Simulation summary

crystal, symmetry, case, method, result
cubic Mn₂FeGa, -, "(110) slab, 6.0-Å-thick slab", PBEsol+DMFT, largest lasting magnetic moment of any d shell in the paramagnetic regime 3.301 μ_B; largest instantaneous d-electron local moment 3.501 μ_B
tetragonal Cs₂CuMnCl₆, No. 139, "(100) slab, 10.8-Å-thick slab", PBEsol+DMFT, largest lasting magnetic moment of any d shell in the paramagnetic regime 4.813 μ_B; largest instantaneous d-electron local moment 4.832 μ_B
tetragonal Ti₃Au₅, No. 123, -, PBEsol+DMFT, largest lasting magnetic moment of any d shell in the paramagnetic regime 0.435 μ_B; largest instantaneous d-electron local moment 1.700 μ_B
tetragonal MgMnSn, No. 129, -, PBEsol+DMFT, largest lasting magnetic moment of any d shell in the paramagnetic regime 3.460 μ_B; largest instantaneous d-electron local moment 3.609 μ_B
monoclinic Pt₃Ni₇, No. 12, -, PBEsol+DMFT, largest lasting magnetic moment of any d shell in the paramagnetic regime 0.341 μ_B; largest instantaneous d-electron local moment 1.060 μ_B; quasi-particle mass in units of the bare band mass 1.973
Ti₄In, -, "film with its surfaces parallel to the (010) planes, ~8 Å slab cut parallel to {001} of the tetragonal parent structure, with Al occupying the outermost In sites", PBEsol+DMFT, largest lasting magnetic moment of any d shell in the paramagnetic regime 0.556 μ_B; largest instantaneous d-electron local moment 1.789 μ_B; quasi-particle mass in units of the bare band mass 1.323
tetragonal Co₂CuSi₂, No. 127, -, PBEsol+DMFT, largest lasting magnetic moment of any d shell in the paramagnetic regime 0.054 μ_B; largest instantaneous d-electron local moment 1.302 μ_B
hexagonal NbAu₂, No. 191, -, PBEsol+DMFT, largest lasting magnetic moment of any d shell in the paramagnetic regime 0.104 μ_B; largest instantaneous d-electron local moment 1.775 μ_B; quasi-particle mass in units of the bare band mass 1.121